When HgGeSiO5 (C2/c) is calculated with DFT (r2SCAN), the ΔHf is -1.87 eV atom⁻¹. We ran r2SCAN+rVV10 on tetragonal NaSbN2 (No. 122) and found that its ΔHf is 0.02 eV atom⁻¹. We ran r2SCAN+U+rVV10 on Co6O7 (C2/m) and found that its ΔHf is -1.12 eV atom⁻¹. We ran HSEsol on calcium ferrite-type MgAl2O4 (Pnma) and found that its magnetic moment is 0.00 μB/atom. As measured, ZnSnSb2 (I-42d) has a band gap of 0.4 eV (chalcopyrite, 298 K). We ran HSE06+D3 on chalcopyrite-type ZnSnSb2 and found that its theoretical Eg is 0.78 eV. When the (010) triclinic Ra(NO3)2 surface (No. 2) is calculated with r2SCAN+rVV10 (remark: perhaps lowered by a distortion), the E_surf is 0.29 J m⁻². We ran the study of doping limits (r2SCAN+rVV10, against HSE06's band edges) on rhombohedral Ga8Te3S5 (No. 160) and found that its p-type pinning energy relative to the VBM is -0.57 eV and its n-type doping limit below the conduction band minimum is -0.16 eV. We ran DFT (r2SCAN) on the (10-2) monoclinic Sc4V6C9 surface (No. 12) and found that its E_vac − EF is 3.94 eV.